Calculated properties

Task: estimate the r2SCAN+rVV10 result for the reaction Si-CH3 + NH3 → Si-NH2 + CH4 of one molecule with one Si-CH3 bond in amorphous hydrogenated silicon carbide (a-SiC:H) containing 42 at.% hydrogen (Si40C44H60 model) (at one 1.86 Å bond picked for a low product, with the attacked Si bonded to 4 C, and the leaving C to 3 H and 1 Si at angles of 107°, 113° and 114° to the bond, in the product) (remark: the glass is a bond-switching model).
Answer: distance of the molecule's nitrogen atom from the attacked silicon atom 1.70 Å